{"formula": "Nb13Rh3", "sg": "Amm2", "case": "neutral Rh-on-Nb antisite (site 1 of 7), 32-atom cell", "xc": "HSE06", "density of states within about 0.4 eV of the Fermi level [states/eV per atom]": 0.643}
{"formula": "HfTi2C3", "sg": "I4/mmm", "case": "(100) surface, 9.4 Å film", "xc": "r2SCAN", "surface energy [J/m2]": 3.6}
{"formula": "CdAs2", "sg": "Pna21", "case": "neutral As vacancy (site 2 of 2), 24-atom cell, Cd-rich", "xc": "r2SCAN+rVV10", "defect formation energy [eV]": 2.0}
{"formula": "AsGa5InP5", "sg": "Cm, No. 8", "case": "Se_P defect (site 5 of 5), 1 in 15", "xc": "HSE06", "remark": "doubtful: it includes the strain energy of another functional's geometry", "substitution energy [eV]": 0.8}
{"formula": "Al9CaSr2", "sg": "R-3m, No. 166", "case": "Y_Sr defect, 1 in 8", "xc": "PBEsol", "density of states within about 0.4 eV of the Fermi level [states/eV per atom]": 0.421}
{"formula": "Cu2Ir(0001) surface", "sg": "P-3m1, No. 164", "case": "12.6 Å film", "xc": "PBEsol", "density of states within about 0.2 eV of the Fermi level [states/eV per atom]": 0.728}
{"formula": "Sb2SiZn", "sg": "I-42d, No. 122", "xc": "optB88-vdW", "remark": "doubtful", "mean electron mass [m_e]": 0.15}
{"formula": "stibnite antimony trisulfide", "sg": "Pnma, No. 62", "case": "atomically thin sheet, 1 layer", "xc": "HSE06@PBE", "electron affinity [eV]": 3.9}
{"formula": "Sb4Ta5(001) surface", "sg": "I4/m, No. 87", "case": "7.0 Å film", "xc": "HISS", "remark": "doubtful: it includes the strain energy of another functional's geometry", "surface energy [J/m2]": 2.0}
{"formula": "2H-CuGaO2", "sg": "P63/mmc", "case": "Ti substituting for Ga, 1 in 8", "xc": "HSE06", "remark": "doubtful", "calculated widest gap near the Fermi level [eV]": 1.385, "measured": "undoped CuGaO2 (phase not stated): optical gap 3.6 eV (direct absorption edge, at F and L points)"}
{"formula": "ferroelectric lithium tantalate", "sg": "R3c, No. 161", "case": "As_Li defect, 1 in 8", "xc": "HSE06", "remark": "doubtful: it includes the strain energy of another functional's geometry", "substitution energy [eV]": 6.5}
{"formula": "CuInLu", "sg": "P-62m, No. 189", "xc": "r2SCAN", "energy of formation [eV/atom]": -0.5}
{"formula": "C8Hf7Ti", "sg": "C2/m, No. 12", "xc": "r2SCAN", "density of states within about 0.4 eV of the Fermi level [states/eV per atom]": 0.127}
{"formula": "AlFeO6Sr2", "sg": "P4/mmm, No. 123", "xc": "PBEsol+DMFT", "largest lasting moment of a d shell in the paramagnet [μB]": 2.981, "largest instantaneous moment of a d shell [μB]": 3.236}
{"formula": "Br2Cl4CsNbRb", "sg": "I-4m2, No. 119", "xc": "PET-OMat-S (machine-learned potential)", "bulk modulus [GPa]": 9}
{"formula": "Br2Cl4Rb2Ti(100) surface", "sg": "I4/mmm, No. 139", "case": "3.6 Å film", "xc": "GW (G0W0@r2SCAN)", "calculated band gap [eV]": 6.0}
{"formula": "B3KS5", "sg": "P1, No. 1", "xc": "DD-RSH-CAM", "calculated widest gap near the Fermi level [eV]": 4.517, "calculated gap between filled and empty levels [eV]": 4.517}
{"formula": "Ge2BiSb3Te8", "sg": "Cm", "case": "Sn substituting for Sb (site 2 of 3), 1 in 9", "xc": "r2SCAN", "calculated widest gap near the Fermi level [eV]": 0.242, "calculated gap between filled and empty levels [eV]": 0.000}
{"formula": "Ag2LaZn2(100) surface", "sg": "I4/mmm, No. 139", "case": "8.5 Å film", "xc": "v2-sregTM", "calculated band gap [eV]": 0.0}
{"formula": "RhSc2Zn(110) surface", "sg": "Fm-3m, No. 225", "case": "9.2 Å film", "xc": "r2SCAN", "surface energy [J/m2]": 1.4}
{"formula": "MoTe8V2W", "sg": "P3m1, No. 156", "case": "Vac_Mo⁰ defect, 48-atom cell, from the pure elements", "xc": "r2SCAN+rVV10", "remark": "doubtful", "defect formation energy [eV]": 3.4}
{"formula": "WRh8", "sg": "I4/mmm", "xc": "PBEsol+DMFT", "largest lasting moment of a d shell in the paramagnet [μB]": 0.101, "largest instantaneous moment of a d shell [μB]": 1.300, "mass enhancement of the quasiparticles": 1.189}
{"formula": "MnAuCu6", "sg": "P-6m2", "xc": "BEEF-vdW", "remark": "not the ground state", "density of states within about 0.4 eV of the Fermi level [states/eV per atom]": 0.446, "spin polarisation near the Fermi level [%]": -28.28, "largest spin moment on one atom [μB]": 3.774}
{"formula": "Al3Pt2", "sg": "P-3m1", "xc": "LDA", "calculated band gap [eV]": 0.0}